Crystal; Symmetry; Case; experiment; Method; Remark; Valence band maximum below the vacuum level [eV]
(100) Cs2PdTe2 surface; #71; 8.1 Å film; -; r2SCAN+rVV10; -; 2.7
(110) La3CuO6 surface; #10; 9.5 Å film; -; PBEsol; -; 5.2
(001) Sn2Se3 surface; #62; 21.4 Å film; -; MS1; -; 5.2
(100) LaZnPO surface; #129; 12.0 Å film; -; LDA; -; 4.0
TeSO4; Ima2; (100) surface, 9.9 Å film; -; BEEF-vdW; -; 6.6
CdI2; -; point defect Hg_Cd in a sheet, 1 in 16; -; HSE06; -; 7.0
(010) Cs2TlAs surface; #11; 5.0 Å film; -; HSE06; -; 1.7
RbFeMo2O8; P-3; (10-10) surface, 4.9 Å film; -; r2SCAN; "not the ground state; doubtful"; 6.6
(100) Rb2HgGeSe4 surface; #82; 3.9 Å film; -; LDA; -; 5.4
(100) AcHO2 surface; #4; 4.2 Å film; -; optB86b-vdW; -; 4.7
(11-20) ordered AlP0.4As0.4Sb0.2 surface; #160; 8.0 Å film; -; PBEsol; -; 5.2
(110) BaZrF6 surface; #67; 12.6 Å film; -; r2SCAN+D3(BJ)-ATM; -; 8.8
(110) Pb5SnS6 surface; #10; 7.2 Å film; -; HSE06; -; 5.4
(010) Fr2Zn2Te3 surface; #12; 4.5 Å film; -; r2SCAN; doubtful: the cells may differ in a second way, such as a distortion that only some of them made, so their differences needn't come from the stated change; 4.4
Al2GeTe; I-42d; (110) surface, 19.0 Å film; -; PBEsol; -; 4.8
HgTeCl; #2; 2D slab, 4 layers; -; PBEsol+D3(BJ); -; 5.4
(11-20) ordered Mg0.5Hg0.5S surface; #166; 7.9 Å film; -; LDA; -; 6.2
TiSnS3Se; -; point defect V_S^{0} (site 4 of 6) in a sheet, 36-atom cell; -; r2SCAN; doubtful; 5.7
Ca2Hf3O8; C2/m; (110) surface, 16.4 Å film; -; r2SCAN; -; 6.2
ordered GaTe0.25Se0.25S0.5; #6; 2D slab, 3 layers; -; r2SCAN+D3(BJ)-ATM; doubtful; 5.1
(001) Mn2CuAs2O8 surface; #2; 18.5 Å film; -; HSE06; -; 6.9
(110) K2YO6I surface; #225; 11.6 Å film; -; r2SCAN; -; 5.7
Ba2PdPH; P21/m; (010) surface, 8.8 Å film; -; PBEsol; -; 2.7
BaCF; C2/m; (010) surface, 8.7 Å film; -; HSE06; -; 4.9
MoTe2; #187; 2D slab, 1 layer; MoTe2 (P63/mmc): ionisation energy = 4.9 eV ((0001) face, photoemission); rVV10; -; 5.0
LaAgF4; P4/mmm; (101) surface, 9.9 Å film; -; SG4; -; 6.0
CdZn4S2Te3; R3m; (11-20) surface, 4.2 Å film; -; HSE06; -; 6.2
(010) Cd2ZnS2Te surface; #8; 4.1 Å film; -; r2SCAN+SOC; -; 6.0
(010) ordered Cd0.8Zn0.2S0.6Se0.4 surface; #8; 8.2 Å film; -; PBEsol; -; 5.9
MgZn2P2; P-3m1; (11-20) surface, 9.8 Å film; -; r2SCAN; -; 4.8
(110) BaAgAsTe3 surface; #11; 11.6 Å film; -; HSE06; -; 4.5
(100) IrBiSe surface; #14; 12.7 Å film; -; LDA; -; 4.5